First-principles data

Task: estimate the r²SCAN+U result for V₃Ni₂Ca₃O₁₂ (I4̄2d).
Answer: distance to the next valence band of its spin 0.00 eV and distance to the valence top of the other spin 2.04 eV

Q: What does r²SCAN+rVV10 give for BaPbMnSe3 (Cmcm)?
A: The distance to the next valence band of its spin is 0.14 eV.

Q: What does r²SCAN+U+rVV10 give for CsCo2ScCl8 (C2/m)?
A: The distance to the next valence band of its spin is 0.00 eV.

Task: estimate the r²SCAN result for AmFr₄O₅ (C2).
Answer: distance to the next valence band of its spin 0.23 eV

Q: What does r²SCAN+rVV10 give for FrGdPo2 (R-3m)?
A: The distance to the next valence band of its spin is 0.00 eV.

Task: estimate the r²SCAN+U+rVV10 result for MnN₂H₆Br₂ (C2/m).
Answer: distance to the next valence band of its spin 0.56 eV

Q: What does r²SCAN+rVV10 give for OsRbCl₆ (R3̄m)?
A: The distance to the next valence band of its spin is 0.00 eV.

Task: estimate the r²SCAN result for Cr₄GaNiSe₈ (F4̄3m).
Answer: distance to the next valence band of its spin 0.00 eV

Task: estimate the r²SCAN+U result for CeLi₂CsBr₆ (R3̄).
Answer: distance to the next valence band of its spin 1.49 eV and distance to the valence top of the other spin 1.47 eV

Task: estimate the r²SCAN+U result for CoLa₂O₅ (P1).
Answer: distance to the next valence band of its spin 0.01 eV

Task: estimate the r²SCAN+U result for NaLi₂CoCO₇P (P2₁).
Answer: distance to the next valence band of its spin 0.03 eV

Q: What does r²SCAN give for Nb₂PuRb₃O₈ (P3̄m1)?
A: The distance to the next valence band of its spin is 0.14 eV.

Q: What does r²SCAN+U give for Sr6AlMo3O14 (C2)?
A: The distance to the next valence band of its spin is 0.00 eV.

Q: What does r²SCAN+U give for MoZnKF₆ (Imma)?
A: The distance to the next valence band of its spin is 0.00 eV.

Q: What does r²SCAN+U give for FeGd₂LiO₆ (R3̄)?
A: The distance to the next valence band of its spin is 0.31 eV.

Q: What does r²SCAN+U give for TcNiTlF₆ (Imma)?
A: The distance to the next valence band of its spin is 0.77 eV.

Q: What does r²SCAN give for NpY₃Ca₂N₆ (C2/m)?
A: The distance to the next valence band of its spin is 0.36 eV.

Q: What does r²SCAN+rVV10 give for PdCsI₂Br₆ (C2)?
A: The distance to the next valence band of its spin is 0.25 eV.

Q: What does r²SCAN give for RuBaOF₄ (Pbcm)?
A: The distance to the next valence band of its spin is 0.00 eV.

Q: What does r²SCAN+rVV10 give for Np₂CrRb₃S₆ (C2/m)?
A: The distance to the next valence band of its spin is 0.07 eV.

Task: estimate the r²SCAN+U result for W₂AlCoO₈ (P1̄).
Answer: distance to the next valence band of its spin 0.12 eV

Q: What does r²SCAN+U give for WAlSr₂O₆ (I4/mmm)?
A: The distance to the next valence band of its spin is 2.00 eV.

Task: estimate the r²SCAN+U result for Ga₂NiTeO₆ (C2/c).
Answer: distance to the next valence band of its spin 0.02 eV

Task: estimate the r²SCAN result for Am₂CaBa₃O₉ (P3̄m1).
Answer: distance to the next valence band of its spin 0.11 eV

Task: estimate the r²SCAN result for TcBa₂O₄ (I4/mmm).
Answer: distance to the next valence band of its spin 0.25 eV

Q: What does r²SCAN+U give for Pb2Mo(PO4)(P2O7) (P21/c)?
A: The distance to the next valence band of its spin is 0.00 eV.

Task: estimate the r²SCAN+rVV10 result for MnMg₂Te₃ (Cc).
Answer: distance to the next valence band of its spin 0.00 eV

Task: estimate the r²SCAN result for IrTi₂CaO₈ (Cmmm).
Answer: distance to the next valence band of its spin 0.32 eV

Task: estimate the r²SCAN result for MnMg₅Se₆ (C2/m).
Answer: distance to the next valence band of its spin 0.05 eV

Task: estimate the r²SCAN+rVV10 result for FeLa₇Br₁₂ (R3̄).
Answer: distance to the next valence band of its spin 0.21 eV

Q: What does r²SCAN give for Li3Mn2PaSe6 (C2/m)?
A: The distance to the next valence band of its spin is 0.16 eV.

Q: What does r²SCAN+U give for Ru₂CoBa₃O₉ (Cmcm)?
A: The distance to the next valence band of its spin is 0.00 eV.